Simulation summary

HSE06 gives an adatom of Pd on free-standing monolayer 2H-MoSe2 (remark: such sites, shapes and spins missed their lab check) an elevation of the palladium atom above the sheet's outer plane of atoms with charge 0 of 1.38 angstrom, a Bader charge of the Pd atom in charge state 0 of 0.01 e, an overall spin moment when the charge is -1 of 1 Bohr magnetons, a distance from Pd to the nearest Se atom, charge state q = -1 of 2.44 angstrom, an elevation of the palladium atom above the sheet's outer plane of atoms with charge -1 of 1.34 angstrom and a Bader charge of the Pd atom in charge state -1 of -0.02 e.

rev-vdW-DF2 gives the dissociation of adsorbed cyclo[C(CH2CH3)(SiH2)CHCHCHCH] into adsorbed EtCp and SiH2 on the Si-terminated (111) surface of CoSi2 (remark: this method missed its lab check) a forward barrier Ea,fwd, referenced to the adsorbed reactant of 0.45 eV.